DFT results

gaseous CoF, name: cobalt monofluoride
functional: ωB97M-V//ωB97X-D3(BJ)
remark: a ground state's spin is unsure; spin-contaminated
Co 4s contribution to the orbital from which the electron is removed in vertical ionisation: 57 %
Co 3d contribution to the orbital from which the electron is removed in vertical ionisation: 40 %
r_rms of the orbital vacated on vertical ionisation: 1.4 Å

Si-Si bond cleavage by aqueous HF in the Si(SiH3)(SnH3)(OH)-SiH3 cluster model of SiGeSn, 3 additional explicit water molecules, 1 M etchant, associative mechanism
functional: ωB97M-V/SMD//B3LYP-D4
remark: this method missed its lab check; the change with temperature is unreliable; a structure keeps a stray imaginary mode
activation free energy at 80 °C (largest rise from the reactants or any earlier minimum): 104.1 kJ mol⁻¹
per-bond log10 TST rate (rate in s⁻¹) for 1 M etchant at T = 80 °C: -2.5

4H-carborundum [P63mc], substitutional cobalt on the silicon site, 4H, Si(h) site, q = +1
functional: GGA-PBEsol
remark: from a small supercell, whose images affect the defect strongly
on-site IFC of Co (softest axis): 20.5 eV/Å²
Co self-force constant in the principal direction of intermediate stiffness: 20.5 eV/Å²
on-site force constant of Co along the stiffest direction: 20.7 eV/Å²

reaction NH3* → NH2* + H* on Ru(0001) precovered with 1.3 dmpd per nm², 1.59 nm² cell, dmpd: 2,4-dimethylpentadienyl
functional: optB88-vdW//rev-vdW-DF2
remark: not checked against measurements
reaction energy E_rxn, non-interacting separate adsorbates: -0.24 eV

gaseous fluorodimethylaluminium (AlMe2F), Al atom (bonded to F and 2 C), in the isolated-molecule limit
functional: PBEsol ΔSCF on r2SCAN+rVV10 geometries
remark: its lab check passed, but lacked some of these elements
Al 2p3/2 BE shift from Al with 3 bonded Cl neighbors in AlCl3 vapor: -2.01 eV

Σ17 (410)[001] symmetric tilt grain boundary in CsCl-type NiAl
functional: r²SCAN
remark: not checked against measurements
grain boundary formation energy: 1.219 J/m2
ΔV/A: 0.36 Å

scandium trialuminide (Al3Sc) [Pm-3m], solute Si atoms, element-rich limits at μ_i = μ_i(pure element) or where a vacancy formation energy reaches zero, other compounds neglected
functional: PBEsol on r2SCAN geometries
remark: the same calculation in r2SCAN missed its lab check
equilibrium activation energy Q for diffusion via Al vacancies in the Al-rich limit, measured from its lowest-energy site: 2.47 eV
activation energy for Al-vacancy-mediated diffusion at equilibrium under Sc-rich conditions, referenced to the most stable site: 1.84 eV

flat, adsorbate-free Si-terminated (110) surface of C49-ZrSi2, surface termination: first layer 0.37 Å above second layer ((Si)), primitive in-plane cell
functional: LAK + Boltzmann transport
remark: the same calculation in r2SCAN missed its lab check on pure metals
degree of diffuse electron scattering, 1 - p (0 when purely specular): 0.681
direction-averaged (ρ − ρ_bulk)·d per surface of a thick film: 39.47 μΩ cm nm
thickness-normalised excess resistivity Δρ·d for one surface of a thick film, current in the [001] direction: 25.90 μΩ cm nm
thickness-normalised excess resistivity Δρ·d for one surface of a thick film, current in the [1-10] direction: 53.03 μΩ cm nm
diffuse fraction (1 − p) for the unrelaxed atomic positions, 0 for mirror-like reflection: 0.666
slope of film resistivity versus inverse thickness per surface, thick-film limit, if surface scattering were fully diffuse: 57.98 μΩ cm nm

the aqueous cleavage of the Si-Ge bond of Si(GeH3)F2-GeH3 (a cluster model of SiGe) by F⁻, 3 further explicit waters, etchant at 1 mol/L, associative path
functional: ωB97M-V/SMD//B3LYP-D4
remark: this method missed its lab check
electronic energy of the pre-reaction complex with respect to the separated reactants: -33.6 kJ mol⁻¹
electronic energy of the first intermediate (adduct) relative to the separated reactants: -77.8 kJ mol⁻¹
TS2 electronic energy (Si-Ge bond breaks, vs. free reactants): -31.7 kJ mol⁻¹
electronic energy of the second intermediate (bond cleaved, new group on the central atom) relative to the separated reactants: -37.0 kJ mol⁻¹
electronic energy of the third intermediate relative to the separated reactants (with the bond broken and a new group on the center): -46.9 kJ/mol
electronic energy of the fourth transition state relative to the separated reactants (2 H transfers): -41.1 kJ/mol

the aqueous oxidation of the Ge-Si bond of Ge(OSiH3)(SiH3)2-SiH3 (a cluster model of SiGe under its native oxide) by peracetic acid, 3 further explicit waters, etchant at 1 mol/L, multistep oxidation
functional: LC-ωPBE-D3(BJ)/SMD//B3LYP-D4
remark: this method missed its lab check
ΔG_RC relative to isolated reactants (T = 25 °C): 17.4 kJ mol⁻¹
Gibbs free energy of the first transition state (Si-O bond formation and H transfer) relative to the separated reactants at 25 °C: 85.1 kJ mol⁻¹
intermediate Gibbs free energy w.r.t. reactants at infinite separation (unbroken bond, 25 °C): 76.8 kJ mol⁻¹
Gibbs energy of the second transition state relative to the separated reactants (Ge-O forms, Ge-Si breaks, O-O breaks and H transfer, 25 °C): 100.8 kJ/mol
relative Gibbs energy of the post-reaction complex (25 °C, separated reactants as zero): -424.8 kJ mol⁻¹

c-boron monoarsenide, interstitial hydrogen atom, defect charge -1, carrier-phonon scattering not included
functional: PBEsol (partly with r2SCAN force constants) + T-matrix and Boltzmann transport
remark: the same calculation in r2SCAN missed its lab check on dopants that give free carriers; from a small supercell, whose images affect the defect strongly
κ_lat(300 K) at a defect concentration of 1×10¹⁷ cm⁻³: 1240 W m-1 K-1
lattice component of the thermal conductivity at room temperature with 1 × 10¹⁸ defects per cm³: 1130 W m-1 K-1
lattice thermal conductivity at room temperature for a defect concentration of 1 × 10¹⁹ cm⁻³: 644 W m-1 K-1
κ_L at room temperature with 1 × 10²⁰ defects/cm³: 194 W m-1 K-1
lattice thermal conductivity at room temperature for a defect concentration of 1 × 10²¹ cm⁻³: 69.2 W m-1 K-1

an O vacancy with added 2 F near the interface of amorphous HfO2 on amorphous In2O3, 2.0 Å into the amorphous HfO2 from interface 1
functional: r²SCAN
remark: one site in one model; shallow levels aren't counted
most stable defect charge state with the Fermi energy at the amorphous In2O3 valence-band edge: 1 e
defect charge state with the Fermi level at the conduction band edge of amorphous In2O3: 0.00 e